First-principles data

(2×1)-reconstructed Si$_{0.5}$Ge$_{0.5}$(100) surface with each dimer atom terminated by one hydrogen atom, etch step (*GeH)(*Si)2SiH + Cl2(g) → (*Si)2SiHCl + *GeHCl (Cl2 breaking the Si-Ge dimer bond), at the Si that starts bonded to H at 1.49, Si at 2.35, Si at 2.36 and Ge at 2.46 Å, whose 2.46 Å bond breaks, 1.22 nm² cell / HSE06-D3(BJ)//r2SCAN+rVV10 (remark: its k-points omit Γ, so the gap may be too wide; one random arrangement of the alloy) / calculated thin-slab bandgap (before the etch step, surface states included): 2.07 eV / position of the slab's highest filled level prior to reaction, with the vacuum level set to zero: -5.24 eV / vacuum-referenced lowest unoccupied eigenvalue of the slab prior to the step: -3.17 eV / calculated electronic gap of the thin slab model at the TS geometry, counting surface states: 1.33 eV
Si(110) with a single hydrogen atom chemisorbed on each first-layer silicon atom, etch step (*Si)(*SiH)2Si• + C2F6(g) → (*Si)(*SiH)2SiF + CF3(CF2)(g) (the dangling bond taking F from C2F6), 1.25 nm² cell / HSE06-D3(BJ)//r2SCAN+rVV10 (remark: its k-points omit Γ, so the gap may be too wide) / calculated thin-slab bandgap (before the etch step, surface states included): 1.57 eV / position of the slab's highest filled level prior to reaction, with the vacuum level set to zero: -5.28 eV / vacuum-referenced lowest unoccupied eigenvalue of the slab prior to the step: -3.71 eV / calculated electronic gap of the thin slab model at the TS geometry, counting surface states: 1.29 eV / calculated E$_g$ (thin slab with surface states, after the step, any gaseous product desorbed): 2.51 eV / E$_{HOMO}$ − E$_{vac}$ of the slab (after the step, any gaseous product desorbed): -5.69 eV
Ge(111) with a single hydrogen atom chemisorbed on each first-layer germanium atom, etch step (*Ge)SiCl3 → *GeCl + SiCl2(g) (SiCl2 leaving), 1.25 nm² cell / r2SCAN+rVV10 (remark: its k-points omit Γ, so the gap may be too wide; the saddle covers only part of the step) / calculated electronic gap of the thin slab model at the TS geometry, counting surface states: 1.27 eV